reaction Cu(iPr-amd)* → Cu* + iPr-amd* on Al-terminated θ-CuAl2(001) precovered with 1.1 iPr-amd per nm², 1.83 nm² cell, iPr-amd: N,N'-diisopropylacetamidinate
functional: rev-vdW-DF2
remark: the barrier may be too high, as the path starts above the reactants' lowest state; the saddle has no imaginary mode on a rigid slab; the surface itself rearranges; the layer rearranges into a higher form than its reference, and a lower one may exist
Cu–N distance in the transition state, breaking bond: 2.69 Å
q_Bader(ads) at the TS: -1.71 e
zero-point energy correction to the forward activation energy: -0.04 eV